First-principles data

Within DFT (r2SCAN), hexagonal calcium palladium silicide Ca6Pd2Si in P-62m, hexagonal is found to have a DOS at the Fermi level of 0.60 per eV per atom.

monoclinic Au2Ba6HI3 in C2/m, monoclinic was studied in r2SCAN+rVV10, where its DOS at the Fermi level equals 0.11 per eV per atom.

Zr6TiPd in I4/mmm was studied in DFT (r2SCAN), where its DOS at the Fermi level equals 0.97 per eV per atom.

Within DFT (r2SCAN), monoclinic Ti-V compound TiV in Pm, monoclinic is found to have a DOS at the Fermi level of 0.92 per eV per atom.

orthorhombic La-Pt-Cu-Ga compound LaPt2CuGa2 in Cmmm, orthorhombic was studied in DFT (r2SCAN), where its DOS at the Fermi level equals 0.51 per eV per atom.

Within DFT (r2SCAN), cubic La-Ni-Ga compound La4NiGa12 in Im-3m, cubic is found to have a DOS at the Fermi level of 0.21 per eV per atom.

triclinic V-W-Mo compound V3W6Mo in P-1, triclinic was studied in DFT (r2SCAN), where its DOS at the Fermi level equals 0.45 per eV per atom.

orthorhombic Cr-Zn compound CrZn5 in Cmmm, orthorhombic was studied in DFT (r2SCAN), where its DOS at the Fermi level equals 0.32 per eV per atom.

Within DFT (r2SCAN), tetragonal La-Pd-Zn compound La5PdZn4 in P4/mmm, tetragonal is found to have a DOS at the Fermi level of 0.87 per eV per atom.

Within DFT (r2SCAN), hexagonal Zr-Au-Zn compound ZrAuZn4 in P6/mmm, hexagonal is found to have a DOS at the Fermi level of 0.39 per eV per atom.

orthorhombic Y-Bi compound Y5Bi3 in Pnma, orthorhombic was studied in r2SCAN+rVV10, where its DOS at the Fermi level equals 0.43 per eV per atom.

Within r2SCAN+rVV10, tetragonal La-Co-Ga-Bi compound La2CoGaBi in P4/mmm, tetragonal is found to have a DOS at the Fermi level of 0.44 per eV per atom.